Crystal, Space group, System, Theory, Remark, Formation enthalpy [eV]
TlCdSbBr6, P312, "neutral bromine self-interstitial, 27-atom cell, from the pure elements", BLYP, doubtful: it includes the strain energy of another functional's geometry, 1.3
Y3Mn3S8, R-3m, "neutral S-on-Mn antisite (6-fold site), 28-atom cell, from the pure elements", N12, not the ground state; doubtful: it includes the strain energy of another functional's geometry, 3.3
LaScZn2, P4/mmm, "neutral scandium-site vacancy, 32-atom cell, from the pure elements", GGA-PBEsol, -, 2.1
Be2Ru, P6_3/mmc, "neutral beryllium-site vacancy (site 1 of 2), 36-atom cell, Be-rich", r²SCAN, -, 2.0
LaScO3, P-6m2, "neutral lanthanum-site vacancy, 45-atom cell, from the pure elements", SevenNet-l3i5 (machine-learned potential), -, 7.3
La2Pt3InSi4, P-4m2, "neutral lanthanum-site vacancy, 30-atom cell, from the pure elements", r²SCAN, -, 4.7
LaMnFeSi2, I-4m2, "neutral Fe vacancy, 25-atom cell, from the pure elements", PET-OMat-S (machine-learned potential), -, 1.8
Y3RhSi3, P-1, "neutral yttrium self-interstitial, 28-atom cell, from the pure elements", r²SCAN, -, 4.3
In4GaNAs4, I-4, "neutral indium-site vacancy, 30-atom cell, from the pure elements", r²SCAN+SOC, doubtful: it includes the strain energy of another functional's geometry, 4.2
Li2TeCl6, P-31m, "neutral chlorine-site vacancy, 27-atom cell, from the pure elements", PET-OMat-S+D3(BJ) (machine-learned potential), -, 2.4
TiAg2Al9, P4/mmm, "neutral aluminum-site vacancy (site 2 of 4), 48-atom cell, from the pure elements", r²SCAN, -, 0.3
Cu2Cr3SbSe8, R-3m, "neutral O interstitial, 28-atom cell, from the pure elements", LDA, doubtful: it includes the strain energy of another functional's geometry, -0.3
LaIrRhSnP, P4/nmm, "neutral Sn-on-Rh antisite, 30-atom cell, from the pure elements", SevenNet-0 (machine-learned potential), -, 1.8
Cr2WMoC4, Pmm2, "neutral chromium-site vacancy (site 1 of 2), 32-atom cell, from the pure elements", r²SCAN+rVV10, -, 5.7
MgB, R-3m, "neutral boron-site vacancy, 52-atom cell, B-rich", HSE, doubtful: it includes the strain energy of another functional's geometry, 2.7
Lu2AlNbO7, Cm, "neutral oxygen-site vacancy (site 3 of 5), 33-atom cell, from the pure elements", r²SCAN, -, 6.4
ScRhGa5, P4/mmm, "neutral rhodium-site vacancy, 28-atom cell, from the pure elements", HSE, doubtful: it includes the strain energy of another functional's geometry, 2.8
InAl4N5, Imm2, "neutral In-on-Al antisite (site 1 of 2), 50-atom cell, from the pure elements", r²SCAN+D4, doubtful: it includes the strain energy of another functional's geometry, 3.5
U2O2Te, I4/mmm, "neutral uranium-site vacancy, 25-atom cell, from the pure elements", GGA-PBEsol, -, 0.3
Ga3Al2P2As3, Cm, "neutral phosphorus-site vacancy (site 2 of 2), 30-atom cell, from the pure elements", r²SCAN+D4, -, 4.0
InGaAlAs3, C2, "neutral gallium-on-arsenic antisite (next to 2 Al, 1 Ga and 1 In), 36-atom cell, from the pure elements", r²SCAN+D3(BJ), -, 2.7
Y6TaNbO14, C2/m, "neutral Nb interstitial, 44-atom cell, from the pure elements", HSE, -, 3.2
TlBi2Cl7, P-1, "neutral chlorine-site vacancy (site 2 of 7), 40-atom cell, from the pure elements", r²SCAN, doubtful: it includes the strain energy of another functional's geometry, 2.7
Pd5CuSn2, Pbam, "neutral tin-site vacancy, 32-atom cell, from the pure elements", LDA, doubtful: it includes the strain energy of another functional's geometry, 3.1